According to transition-state theory on RPBE//r²SCAN+rVV10, the reaction O-SiH2(SiH3)* + O3 → O-SiH(SiH3)(OOOH)* (oxidant's insertion; following O-H* + Si3H8 → O-SiH2(SiH3)* + SiH4; the grafted Si is bonded to one O of the surface) on silanol-terminated SiO$_2$(101) in the α-cristobalite structure, α$_{OH}$ = 4.9 OH/nm² (single silanols only) (surface cell area 1.63 nm²) (remark: not checked against measurements; one determinant describes ozone poorly) has a log10 of the rate of crossing the barrier in s⁻¹ (from the gas at 1 Torr, per free site, 100 °C) of -1.5, a log10 of the rate of crossing the barrier in s⁻¹ (from the gas at 1 Torr, per free site, 200 °C) of -0.8, a log10 of the rate of crossing the barrier in s⁻¹ (from the gas at 1 Torr, per free site, 300 °C) of -0.3 and a log10 of the rate of crossing the barrier in s⁻¹ (from the gas at 1 Torr, per free site, 400 °C) of 0.1.

According to LAK on r²SCAN geometries, R3m InGaZnO$_4$ with B substituted for 6.25% of the Ga atoms (7.7×10²⁰ cm⁻³) (crystal with separate Ga and Zn layers, neutral dopants in a periodic supercell, undoped r2SCAN lattice parameters, C$_s$ site symmetry, without SOC) (remark: not checked against measurements) has a band velocity relative to the undoped band's (corrected for the array's band folding, conduction band, at the level that one electron per dopant would reach) of 1, a spectral weight kept by the unfolded band (conduction band, at the level that one electron per dopant would reach) of 94 %, a share of the band on B (conduction band, at the level that one electron per dopant would reach) of 0.4 % and a share of the band on the replaced atom before doping (conduction band, at the level that one electron per dopant would reach) of 1.0 %.

According to ωB97M(2) with measured sublimation enthalpies, the reaction MoCp2Cl2(g) + 5/4 NH3(g) → Mo(s) + 7/4 CpH(g) + 5/4 HCN(g) + 2 HCl(g) (remark: the same calculation in ωB97M-V missed its lab check) has a reaction enthalpy at 298 K of 3.22 eV.

According to DFT-PBEsol, C migration along the hcp Ru (10$\bar{1}$1)[1$\bar{2}$10] symmetric tilt GB (remark: the same calculation in r2SCAN missed its lab check) has a segregation energy from its most stable site in bulk Ru (negative if bound) of -0.46 eV.